DFT results

D022 Al3Ta [No. 139], -1% biaxial strain in the (001) plane by HSE06 -> calculated bandgap energy 0.0 eV [observed: unstrained Al3Ta (I4/mmm): band gap = 0 eV (metallic, no gap)]
Ba2SiF8 [No. 12] by PBEsol -> calculated bandgap energy 6.5 eV
ZnO by TASK -> calculated bandgap energy 2.1 eV [observed: band gap = 3.35 eV (hexagonal)]
ordered GaP0.2As0.8 [No. 82] by PBE0 -> calculated bandgap energy 2.2 eV [observed: GaP0.2As0.8 (alloy, F-43m): band gap = 1.67 eV (polycrystal, 1e+17 carriers per cm³, 300 K, direct, electroreflectance)]
AgRbTe [No. 194] by evGW@r2SCAN -> calculated bandgap energy 1.5 eV
B4N3P [Cm], -1% biaxial strain in the (001) plane by vdW-DF-C09 -> calculated bandgap energy 0.7 eV
Rb4KH5 [R-3m], -3% biaxial strain in the (0001) plane by AM05 -> calculated bandgap energy 2.8 eV
RbLuO2 [No. 166] by DD-RSH-CAM -> calculated bandgap energy 3.2 eV
CaSbO2Cl [No. 11], +2% biaxial strain in the (001) plane by DD-r2SCANH+SOC -> calculated bandgap energy 5.5 eV
PbGeTe4 [No. 97], +0.5% biaxial strain in the (001) plane by PBEsol -> calculated bandgap energy 0.0 eV
Zn2SnCdTe4 [No. 12], +3% biaxial strain in the (010) plane by AM05 -> calculated bandgap energy 0.0 eV
SnAl2BaO6 [No. 164] by optB88-vdW -> calculated bandgap energy 1.3 eV